At the r2SCAN+rVV10 level, Ag8Cu8Zn8Sn7OsSe32 [I-4] shows a total magnetic moment per atom of 0.00 Bohr magnetons per atom. According to optB86b-vdW, YTiSi (yttrium titanium silicide) [P4/nmm] has a total magnetic moment per atom of 0.00 Bohr magnetons per atom.